At the EAM (force field) level, a (112̄0)-oriented CoAg surface in R3̄m, No. 166 (4.1 Å film) shows a surface energy σ of 1.4 J m-2.

At the PW91 level, a (001)-oriented SC16 gallium monoarsenide surface (10.6 Å film) (remark: doubtful: it includes the strain energy of another functional's geometry) shows a surface energy σ of 0.4 J m-2. Measurements on GaAs (F-43m) find a surface energy of 0.73 J/m² (single crystal, (110) face, indentation bend fracture).